Simulation summary

formula	system	theory	remark	result
elementary step MoO(NH2)Cl* → MoOCl* + NH2* on the Mo/N termination of β-Mo2N(001)	-	rev-vdW-DF2	this method missed its lab check	activation energy from the adsorbed reactant 0.65 eV
surface reaction Al(CH2CHCH2)(C2H5)2_ads → Al(CH2CHCH2)(C2H5)_ads + C2H5_ads at the Al/Co-terminated (110) surface of CoAl	-	RPBE//rev-vdW-DF2	a bond is so stretched that an adsorbate may be little more than its pieces; close to its periodic image, so may depend on the cell's size; the barrier may be far too high, as the path may not begin at the reactant's lowest pose; the path may not begin at the reactant's pose	activation energy from the adsorbed reactant 0.72 eV
the reaction CH3N(CH2)CH2* → CH3N(CH)CH2* + H* on Al/Rh-terminated RhAl(110)	-	rev-vdW-DF2	this method missed its lab check	activation energy from the adsorbed reactant 0.86 eV
CH3CH2CH3(ads) → CH3CHCH3(ads) + H(ads) on C54-TiSi2(131) (Si/Ti termination, a < b < c)	-	optB88-vdW//rev-vdW-DF2	the same calculation in rev-vdW-DF2 missed its lab check	activation energy from the adsorbed reactant 0.93 eV; TS energy vs. gas-phase reactant 0.20 eV
the reaction Ir(acac)* → Ir* + acac* on Ir(111)	acac: acetylacetonate	rev-vdW-DF2	this method missed its lab check	activation energy from the adsorbed reactant 1.24 eV
*SiClI3 → *SiClI2 + *I on NbSi2(10-12) (Si-terminated)	-	r2SCAN+rVV10//rev-vdW-DF2	the same calculation in rev-vdW-DF2 missed its lab check; the surface itself rearranges	activation energy from the adsorbed reactant 0.03 eV; TS energy vs. gas-phase reactant -0.78 eV
CH3NC(CH3)NCH2* → CH3NC(CH3)NCH* + H* on Ru(10-15)	-	RPBE//rev-vdW-DF2	-	activation energy from the adsorbed reactant 1.25 eV; TS energy vs. gas-phase reactant -1.07 eV
surface reaction AlH(ads) → Al(ads) + H(ads) on Mo(110)	-	rev-vdW-DF2	this method missed its lab check	activation energy from the adsorbed reactant 0.15 eV
SiHN(CH3)2(a) → SiN(CH3)2(a) + H(a) on the (110) face of CsCl-prototype RuSi terminated by both Ru and Si	-	RPBE//rev-vdW-DF2	-	activation energy from the adsorbed reactant 0.12 eV
the reaction acac* → CH3C(CH)O* + CH3CO* on Si-terminated CoSi2(111)	acac: acetylacetonate	r2SCAN+rVV10//rev-vdW-DF2	the same calculation in rev-vdW-DF2 missed its lab check	activation energy from the adsorbed reactant 0.60 eV
the reaction CH2CH* → C2H2* + H* on Al-terminated Al3Ti(110)	-	r2SCAN+rVV10//rev-vdW-DF2	the same calculation in rev-vdW-DF2 missed its lab check	activation energy from the adsorbed reactant 0.69 eV
decomposition of adsorbed SiClN(C(CH3)(NCH3))(CH3) to adsorbed SiN(C(CH3)(NCH3))(CH3) and an adsorbed chlorine atom on the silicon-terminated (011) surface of IrSi (indexed with b < a < c)	-	r2SCAN+rVV10//rev-vdW-DF2	the same calculation in rev-vdW-DF2 missed its lab check; the saddle has no imaginary mode on a rigid slab	activation energy from the adsorbed reactant 0.57 eV
*SiCl3CH3 → *SiCl2CH3 + *Cl on NiSi2(111) (Si-terminated)	-	RPBE//rev-vdW-DF2	the reactant is unbound in this method, so this means little	activation energy from the adsorbed reactant 1.11 eV
decomposition of surface-bound Ta(CH3)Cl2 to surface-bound TaCl2 and CH3 on aluminum-terminated Al3Ta(110)	-	rev-vdW-DF2	this method missed its lab check	activation energy from the adsorbed reactant 0.62 eV
the reaction AlH(hfac)* → AlH* + hfac* on Rh(111)	hfac: hexafluoroacetylacetonate	RPBE//rev-vdW-DF2	only an estimate, as no saddle converged	activation energy from the adsorbed reactant 1.82 eV
CH3N(CH2)CH3* ⟶ CH3N(CH)CH3* + H* at the Ni-terminated (100) facet of δ-phase Ni2Si (lattice constants b < a < c)	-	optB88-vdW//rev-vdW-DF2	the same calculation in rev-vdW-DF2 missed its lab check	activation energy from the adsorbed reactant 0.90 eV